compound, symmetry, system, method, remark, result
W2N, I41/amd, Cu on W's site, PBEsol on r²SCAN geometries, not checked against measurements; the host's order may not be its lowest, solution energy (against bulk Cu and bulk W) 0.52 eV
amorphous In-Ga-Zn oxide (In:Ga:Zn = 5:1:6), -, "In atom (with a share of the trapped electrons; neighbours O at 2.14, 2.17, 2.19 and 2.46 Å; nearest metal Zn at 2.54 Å; 1.52 Å from the defect) at an O vacancy (charge 0; the missing O was bonded to 1 In and 3 Zn; nearest metals In at 1.5 Å, Zn at 1.5 Å, Zn at 2.4 Å, Zn at 2.9 Å and In at 3.5 Å)", HSE06 on r²SCAN geometries, "such values missed their lab check, which had only other elements; a learned potential made the glass; it may ionize in a larger cell", quadrupole coupling C_Q of ¹¹⁵In -182 MHz; field-gradient asymmetry η 0.56
unsupported 4-cation-layer slab model of the rutile (P42/mnm) TiO2 (110) surface, -, "2×1 cell, with 2 HCl taken up on each face per 38 Å² cell", r²SCAN+rVV10, not checked against measurements, "mean cation Bader charge in cation layer 1 (counted from the surface, mean of both faces) 2.32 e; mean cation Bader charge in cation layer 2 (counted from the surface, mean of both faces) 2.36 e"
gaseous SeI2, -, name: selenium diiodide, ωB97M-V//ωB97X-D3(BJ), -, Se 4p share of the extra electron's orbital in the relaxed anion 48 %; I 5p share of the extra electron's orbital in the relaxed anion 47 %; root-mean-square radius of the extra electron's orbital in the relaxed anion 2.4 Å
dehydrated amorphous SiO2 surface exposing strained silicon atoms and bearing 1.4 free OH groups per square nanometer, -, "O atom (bonded to C, and to Si of the surface) of intact adsorbed benzaldehyde, coverage 0.69 per nm²", r²SCAN+rVV10, "one small patch, and a learned potential made the glass; the surface is metastable, as it has a lower form; at best metastable, as a reacted form is lower", bond length O-C 1.26 Å; bond length O-Si (to the surface) 1.83 Å; height above the adsorbate-free surface's top heavy atom 0.0 Å
gas-phase dissociation RhCp(CO)(NMe3) → Rh(CO)(NMe3) + Cp, -, -, B2GP-PLYP-D3(BJ)//ωB97X-D3(BJ), not checked against measurements, bond dissociation energy at 0 K 3.19 eV
reaction MgBr(NH2)(g) + e⁻ → Mg(NH2)⁺(g) + Br(g) + 2e⁻, -, -, CCSD(T)//ωB97X-D3(BJ), not checked against measurements, thermochemical threshold energy at 0 K 11.31 eV
single Ti atom on free-standing 1L 1H-MoS2 with one S vacancy in the upper face at ε = +6% (biaxial tension), -, -, HSE06+rVV10 on r²SCAN+rVV10 geometries, not checked against measurements; leaving the opening costs more, barrier to pass through the sheet from where it lands (from above) 0.59 eV; barrier to pass through the sheet from where it lands (from below) 0.59 eV; barrier to pass through the sheet from its deepest site 0.59 eV
Ge-O bond cleavage in Ge(OH)3-OH by HCl in aqueous solution, -, "3 further explicit waters, etchant at 1 mol/L, its parts already together, associative path", PBE0-D3(BJ)/SMD//B3LYP-D4, this method missed its lab check, "Gibbs energy of the reactant complex relative to the separated reactants (25 °C) 6.5 kJ/mol; Gibbs energy of the first transition state relative to the separated reactants (Ge-Cl forms, 25 °C) 25.1 kJ/mol; Gibbs energy of the first intermediate relative to the separated reactants (adduct, 25 °C) 17.7 kJ/mol; Gibbs energy of the second intermediate relative to the separated reactants (adduct, 25 °C) 8.2 kJ/mol; Gibbs energy of the third transition state relative to the separated reactants (Ge-O breaks, 25 °C) 23.8 kJ/mol; Gibbs energy of the product complex relative to the separated reactants (25 °C) 2.7 kJ/mol"
MoO2Cl2 on clean amorphous InGaZnO4, -, "coverage 0.86 per nm², reacted: split into MoO2Cl (on Ga and O) and Cl (on Zn), 1 Mo-Cl bond opened", r²SCAN+rVV10, "not checked against measurements; one small patch, and a learned potential made the glass; other products may be lower", reactive adsorption energy from the gas (negative if exothermic) -3.34 eV
bimolecular gas-phase exchange MoI4 + SiH2Cl2 → MoClI3 + SiH2ClI, -, -, ωB97X-D3(BJ), -, Mo-I distance (reacting bond in the first reactant) 2.53 Å; Mo-I Mayer bond order (reacting bond in the first reactant) 1.28; Hirshfeld charge on the Mo in the first reactant 0.34 e; Si-Cl distance (reacting bond in the second reactant) 2.04 Å; Si-Cl Mayer bond order (reacting bond in the second reactant) 1.18; Hirshfeld charge on the Si in the second reactant 0.35 e
OH-terminated amorphous HfO2 (6.7 OH nm⁻²), -, "C atom (bonded to 3 H and N; one of 8 alike) of intact adsorbed Hf(NMe2)4, coverage 0.84 per nm²", r²SCAN ΔSCF on r²SCAN+rVV10 geometries, "not checked against measurements; one small patch, and a learned potential made the glass; at best metastable, as a reacted form is lower; a bond of the surface opens", core-level C 1s binding-energy shift (relative to C bonded to 3 H and N in gaseous Hf(NMe2)4) -0.69 eV; initial-state part of the C 1s shift (relative to C bonded to 3 H and N in gaseous Hf(NMe2)4) 0.06 eV; final-state (screening) part of the C 1s shift (relative to C bonded to 3 H and N in gaseous Hf(NMe2)4) -0.75 eV
ZB AlN containing 16.7% lanthanum (cation basis), -, "stress-free, one quasi-random Al40La8N48 cell", HSE06 on r²SCAN+rVV10 geometries, not checked against measurements, highest filled level relative to the wurtzite phase's (aligned at the anions) 0.07 eV; lowest empty level relative to the wurtzite phase's (aligned at the anions) -0.12 eV
monoclinic (P21/c) Hf0.5Zr0.5O2 with Fe on 12.5% of the cation sites and compensating vacancies on 3.12% of the O sites, -, "stress-free, one quasi-random Hf14Zr14Fe4O62 cell", r²SCAN+rVV10, not checked against measurements, mean optical permittivity 4.86
originally bare (0001) face of alpha-Al2O3 after uptake of 15.3 HF molecules per square nanometer, -, 1.37 nm² cell, rev-vdW-DF2//r²SCAN+rVV10, "a rebuilt layer, which a real surface needn't reach", shift of the vacuum level from the unmodified surface (against the potential deep in the slab) 1.09 eV
clean Mo(110), -, "reaction C5H7N2* + H2 → IMe + H* at a full inhibitor layer of 1,3-dimethylimidazol-2-ylidene (bound by IMe → C5H7N2* + ½ H2; 2.6 per nm²), 1.54 nm² cell, gas at 10 Pa", transition-state theory on optB88-vdW//r²SCAN+rVV10, r2SCAN+rVV10 missed its lab check on layers' densities and losses; a lower path may exist; the saddle may be that of another motion, Arrhenius activation energy of the reaction from the adsorbed state (250 °C) 0.79 eV; log10 of the rate constant of the reaction from the adsorbed state in s⁻¹ (250 °C) 3.1; log10 of the reverse rate constant in s⁻¹ (250 °C) -0.4; log10 of the reaction probability per collision (250 °C) -14.7
polar orthorhombic HfO2 (space group 29) with cation-site Al at 6.25% and compensating O vacancies on 1.56% of the O sublattice, -, "clamped to the polar phase's (001) plane at 0% biaxial strain, in its own lowest orientation, one quasi-random Hf30Al2O63 cell", r²SCAN+rVV10, -, volume per cation site 32.85 Å³; mean in-plane stress (positive if tensile) 0.0 GPa
amorphous Ga-Zn-O with Ga:Zn = 1:1, -, "O atom (bonded to 1 Ga and 2 Zn at 1.77 to 2.06 Å), defect-free, quenched sample 2", r²SCAN with semicore states, such values missed their lab check; a learned potential made the glass, quadrupole coupling C_Q of ¹⁷O -4.42 MHz
the reaction SiHF2* → SiHF* + F* on Ni-terminated δ-Ni2Si(100) (axes b < a < c), -, -, optB88-vdW//rev-vdW-DF2, not checked against measurements, reaction energy (each species adsorbed separately) 0.75 eV
amorphous oxide with a metal composition of In:Ga:Zn = 1:4:1, -, "O atom (bonded to 1 In and 3 Ga; to 1 In and 2 Ga without the defect; 2.84 Å from the defect) at interstitial H (charge -1; as H on metal; nearest metals Ga at 1.6 Å, Ga at 1.7 Å, Ga at 2.9 Å, Ga at 3.1 Å and Ga at 3.2 Å)", HSE06 on r²SCAN geometries, such values missed their lab check; a learned potential made the glass; usually not the lowest form at this charge, quadrupole coupling C_Q of ¹⁷O 2.39 MHz
(2×2)-O_fcc/Ir(111) at θ_O = 0.25, -, "C atom (bonded to 4 C) of intact adsorbed dicobalt hexacarbonyl tert-butylacetylene, coverage 0.98 per nm²", RPBE ΔSCF on r²SCAN+rVV10 geometries, "its lab check passed, but had no case like this; at best metastable, as a reacted form is lower", "core-level C 1s binding energy (from the Fermi level, calibrated to one measured line) 285.06 eV"
decomposition of P2* to 2 P* on Si-terminated NbSi2(10-12), -, -, rev-vdW-DF2, not checked against measurements; the surface itself rearranges, reaction energy (each species adsorbed separately) -0.13 eV
dissociation of adsorbed SiCl2SiCl3 into adsorbed SiCl3 and SiCl2 on the Si-terminated (112) surface of tetragonal MoSi2, -, -, rev-vdW-DF2, not checked against measurements, reaction energy (each species adsorbed separately) -0.51 eV
amorphous In-Ga-Zn oxide (In:Ga:Zn = 4:2:3), -, "O atom (neighbours In at 2.05 Å (which has 5 O), In at 2.10 Å (5 O), In at 2.11 Å (6 O)), defect-free, quenched sample 2, 1 eV broadening, energy scale calibrated to ZnO's measured peak", r²SCAN with half a core hole, not checked against measurements; a learned potential made the glass, peak cross-section of the O K-edge absorption (1st of 3 peaks) 1.00 Mb; peak cross-section of the O K-edge absorption (2nd of 3 peaks) 0.88 Mb; peak cross-section of the O K-edge absorption (3rd of 3 peaks) 0.61 Mb
gaseous W(SiMe3)F5, -, name: pentafluoro(trimethylsilyl)tungsten, binary-encounter-Bethe (BEB) theory on Hartree-Fock orbitals with an ωB97M-V threshold, not checked against measurements; Hartree-Fock's electronic state may differ from DFT's, total electron-impact ionization cross section at 10 eV 0.0252 Å²; total electron-impact ionization cross section at 12 eV 0.256 Å²; total electron-impact ionization cross section at 15 eV 0.947 Å²; total electron-impact ionization cross section at 20 eV 3.80 Å²; total electron-impact ionization cross section at 30 eV 10.0 Å²; total electron-impact ionization cross section at 50 eV 16.1 Å²
clean NiAl(110) surface, -, "N atom (bonded to 2 C and Hf, and to Al of the surface) of intact adsorbed HfCp(NMe2)3, coverage 1.08 per nm²", r²SCAN ΔSCF on r²SCAN+rVV10 geometries, not checked against measurements, "initial-state part of the N 1s shift (relative to N bonded to 2 C and Hf in gaseous HfCp(NMe2)3, after adding the adsorbate-free surface's work function) 2.37 eV"
electron-impact dissociative attachment of BHF2 gas forming BF2 and H⁻, -, -, PBE0-D3(BJ)//ωB97X-D3(BJ), not checked against measurements, thermochemical threshold energy at 0 K 3.85 eV
clean TiN(100) vs. a-SiO2 with 4.1 OH/nm², -, "initial uptake of bis(ethylbenzene)molybdenum after the inhibitor (dimethylamino)trimethylsilane (100 Pa; a layer with a one-molecule gap in each cell wherever it stays), precursor at 10 Pa", transition-state theory on r²SCAN+rVV10 (no better than guessing on published processes), "this method missed its lab check on sticking probabilities; first steps on ideal surfaces, not a film's selectivity; one patch of a glass that a learned potential made; the limits are for a further step that takes 1 s or no time; the slab has a lower form; this approach missed its lab check on selectivity; uptake on SiO2 is rough; uptake on TiN(100) may be too high", lower limit of log10 of the uptake rate on TiN(100) over that on SiO2 (150 °C) 22.4; upper limit of log10 of the uptake rate on TiN(100) over that on SiO2 (150 °C) 26.4
Si (silicon), Fd-3m, "recoiling Si atom, bonded to 4 Si, 144-atom cell at 0 K, kicked along [0.72 1 0.27], 24° from pointing at a bonded neighbour, on a line that passes 1.0 Å from the Si atom 2.1 Å ahead", r²SCAN molecular dynamics, -, farthest excursion of the struck atom (after a recoil of 6.91 eV) 1.06 Å; farthest excursion of the struck atom (after a recoil of 8.29 eV) 1.29 Å; farthest excursion of the struck atom (after a recoil of 9.95 eV) 1.73 Å; farthest excursion of the struck atom (after a recoil of 11.9 eV) 2.19 Å; farthest excursion of the struck atom (after a recoil of 14.3 eV) 2.52 Å; farthest excursion of the struck atom (after a recoil of 17.2 eV) 2.73 Å
Al5 W1, P6322, C interstitial, DFT (r2SCAN), -, relaxation volume (216-site supercell) 8.0 Å³; distance from the defect atom to the nearest Al atom 1.97 Å
monoclinic (P21/c) ZrO2 with Zn on 3.12% of the cation sites and compensating vacancies on 1.56% of the O sites, -, "clamped to the polar phase's (001) plane at 0% biaxial strain, in its own lowest orientation, one quasi-random Zr31ZnO63 cell", DFT (LDA), not checked against measurements, calculated band gap (counting any defect levels) 3.61 eV
CoSi (cobalt monosilicide), P213, "free-standing 1.21 nm diameter [100] nanowire, 48 atoms per repeat, as Co24Si24, 300 K, current along the wire", RPBE on rescaled r²SCAN geometries, not checked against measurements; functionals differ widely on its moments; the k-mesh may miscount a channel, ballistic conductance (Fermi level shifted by -0.2 eV) 3.19 G₀; ballistic conductance (Fermi level shifted by -0.1 eV) 3.39 G₀; ballistic conductance (Fermi level shifted by +0.1 eV) 2.72 G₀; ballistic conductance (Fermi level shifted by +0.2 eV) 2.87 G₀